DFT (PBEsol) run on cubic ZrCo₅ [No. 216], -1.2% [111] uniaxial strain finished: net spin moment = 1.07 μ_B/atom
r2SCAN meta-GGA run on Y3CoZn2 [P4/mmm] finished: spin polarisation near the Fermi level = -6.65 %, maximum local spin moment = 1.541 μB
DFT (PBEsol) run on monoclinic SrV₂MoO₈ [No. 12] (remark: doubtful: it relaxed to a cell whose proportions differ from the given one's by over 8%; without LO-TO splitting) finished: ω_max(Γ) = 937 cm-1
HSE06 hybrid DFT run on rhombohedral ordered Mg₀.₅Zn₀.₅Se [No. 160], under biaxial strain of +2.4% in the (101̄0) plane, other dimensions fixed finished: theoretical min. direct gap = 2.420 eV, hole effective mass m_h* harmonically averaged over directions = 0.425 m0, elastic strain energy = 10.84 meV/atom, average in-plane normal stress (+ tensile, − compressive) = 2.782 GPa
HSE06 hybrid DFT run on orthorhombic Zr₂TiCo₃Cu₆ [No. 65] finished: DOS within ~0.4 eV of E_F = 0.272 states/eV per atom
WC run on cubic Sr [No. 229], (111)-plane biaxial strain: -1.5% finished: DOS within ~0.2 eV of E_F = 1.284 states/eV per atom, average band velocity magnitude at E_F = 2.623 10⁵ m/s
DFT (PBEsol) run on orthorhombic ordered SrPbSi₀.₅Ge₀.₅ [No. 74] finished: E_form = -0.19 eV per atom
GW (G0W0@PBEsol) run on trigonal AlGeTe₃ [No. 162] finished: theoretical E_g = 1.53 eV
r2SCAN meta-GGA run on rhombohedral BaPb₃ [No. 166] finished: mean atomic volume = 34.2 Å³/atom
CAM-B3LYP run on rhombohedral Ca₂NiPdO₆ [No. 148], R3̄ chemical order, 100% hetero-pairs finished: theoretical E_g = 5.85 eV
r2SCAN meta-GGA run on Ta4VW [C2/m], +0.75% shear strain between [010] and [001] finished: DOS within ~0.2 eV of E_F = 1.186 states/eV per atom, elastic strain energy = 0.254 meV/atom, shear stress τ = 0.548 GPa
DFT (PBEsol) run on monoclinic SiO₂ [No. 14] finished: unit-cell parameter a = 13.97 Å, lattice parameter b = 5.034 Å, lattice parameter c = 17.45 Å, ρ = 2.028 g/cm^3, ⟨d_NN⟩ = 1.614 Å, lattice parameter β (conventional cell) = 105.7 deg; vs lab value: SiO2 (amorphous, fused quartz glass): density 2.2 g/cm³ (293 K)